| crystal | system | method | remark | initial-state zinc 1s core-electron binding energy minus its mean value in the film without defects [eV] | initial-state chemical shift of the Zn 1s XPS binding energy from the same atom's defect-free value [eV] |
|---|---|---|---|---|---|
| amorphous In-Zn-O with In:Zn = 1:3 | Zn atom (bonded to 4 O; 2.76 Å from the defect) at an O vacancy holding one H (charge -1; as H on metal; the missing O was bonded to 1 In and 3 Zn; nearest metals Zn at 1.9 Å, Zn at 2.0 Å, Zn at 2.1 Å, In at 2.2 Å and Zn at 3.1 Å) | DFT-r2SCAN | not checked against measurements; a learned potential made the glass; it may ionize in a larger cell; metals trap two of the electrons, and in HSE06 such forms are almost never as stable as charge +1; without the cell's charged background, about 0.2 eV higher per unit of positive charge; with the core hole its sign may differ | -0.26 | -0.04 |
| amorphous Ga-Zn-O with Ga:Zn = 1:2 | Zn atom (bonded to 4 O; 3.01 Å from the defect) at interstitial H (charge -1; as H on metal; nearest metals Zn at 1.6 Å, Ga at 2.9 Å, Zn at 3.0 Å, Zn at 3.2 Å and Ga at 3.4 Å) | DFT-r2SCAN | not checked against measurements; a learned potential made the glass; usually not the lowest form at this charge; without the cell's charged background, about 0.2 eV higher per unit of positive charge; with the core hole its sign may differ | -0.32 | -0.13 |
| amorphous Ga-Zn-O with Ga:Zn = 1:5 | Zn atom (with a share of the trapped electrons; neighbours O at 1.93, 1.97 and 2.16 Å; nearest metal Zn at 2.38 Å; 1.95 Å from the defect) at an O vacancy (charge 0; the missing O was bonded to 5 Zn; nearest metals Zn at 1.9 Å, Zn at 2.0 Å, Zn at 2.1 Å, Zn at 2.4 Å and Zn at 2.6 Å) | DFT-r2SCAN | not checked against measurements; a learned potential made the glass; with the core hole its sign may differ | 0.90 | 0.49 |
| amorphous phase of In-Ga-Zn-O with 2:1:3 cation stoichiometry | Zn atom (bonded to 4 O and 1 H; to 5 O without the defect; 1.78 Å from the defect) at an O vacancy with one H 2.6 Å away (charge -1; as H on metal; the missing O was bonded to 3 In and 1 Zn; the metals nearest to the vacant site are In at 1.8 Å, Zn at 2.3 Å, In at 2.3 Å, In at 2.6 Å and Zn at 2.8 Å) | DFT-r2SCAN | not checked against measurements; a learned potential made the glass; it may ionize in a larger cell; metals trap two of the electrons, and in HSE06 such forms are almost never as stable as charge +1; without the cell's charged background, about 0.2 eV higher per unit of positive charge; with the core hole its sign may differ | 0.30 | 0.50 |
| amorphous In-Zn-O with In:Zn = 1:2 | Zn atom (bonded to 3 O; to 4 O without the defect; 1.70 Å from the defect) at an O vacancy (charge 0; the missing O was bonded to 4 Zn; nearest metals Zn at 1.4 Å, Zn at 1.6 Å, Zn at 1.7 Å, Zn at 2.3 Å and Zn at 3.1 Å) | DFT-r2SCAN | not checked against measurements; a learned potential made the glass; with the core hole its sign may differ | 0.88 | 0.80 |
| amorphous In-Zn-O with In:Zn = 1:5 | Zn atom (bonded to 4 O; 3.29 Å from the defect) at an O vacancy with one H 4.0 Å away (charge -1; as H on metal; the missing O was bonded to 4 Zn; the metals nearest to the vacant site are In at 1.9 Å, Zn at 2.0 Å, Zn at 2.0 Å, Zn at 2.0 Å and In at 3.2 Å) | DFT-r2SCAN | not checked against measurements; a learned potential made the glass; it may ionize in a larger cell; metals trap two of the electrons, and in HSE06 such forms are almost never as stable as charge +1; without the cell's charged background, about 0.2 eV higher per unit of positive charge; with the core hole its sign may differ | 0.13 | 0.17 |